First-principles data

[PBEsol on r²SCAN+rVV10 geometries] a free-standing (110) film of 6 cation layers cut from tetragonal (P42/nmc) ZrO2, indexed on a 3.6 × 3.6 × 5.2 Å cell, with 1 HCl taken up on each face per 26 Å² cell (remark: not checked against measurements; it may have no barrier to the lower form; sensitive to the arrangement of H; only metastable): unsigned vacuum potential jump ΔV_vac between opposite faces = 0.12 eV
[r2SCAN] sulfur-substituted ZnO in the layered hexagonal structure held planar, with 4.17% of anion sites occupied by S, variable-cell relaxation to zero stress, Zn₄₈O₄₆S₂ supercell (remark: not checked against measurements): energy above the wurtzite phase = 140.9 meV per formula unit
[optB88-vdW//rev-vdW-DF2] SiH₄ on Si-terminated Mo₃Si(110) with 8.9 Cl atoms per nm² preadsorbed, 1.35 nm² of surface per periodic cell (remark: the same calculation in rev-vdW-DF2 missed its lab check on clean surfaces; it binds differently on the clean surface): coverage-induced change in adsorption energy from the clean surface (positive if weaker) = 1.05 eV
[RPBE//rev-vdW-DF2] O₃* → O₂* + O* on Rh(211) with 7.5 × 10¹⁴ O atoms/cm² present beforehand, 1.07 nm² of surface per periodic cell (remark: not checked against measurements; a stray imaginary mode, so a lower structure may lie near; an adsorbed state may be short-lived; it may split as it lands): reaction energy at infinite separation of the adsorbed species = -2.08 eV